A Si dangling bond (backed by two Si and one Ge, a centre of the Pb family) near the interface of SiO2 on Si0.5Ge0.5(001) strained to Si (0.9 Å into the Si0.5Ge0.5 from interface 1) was studied in HISS (remark: one site in one model; the same calculation in HSE06 failed its lab check on Si and SiC), where its transition level above valence band of Si0.5Ge0.5 (0/-1) equals 0.62 eV.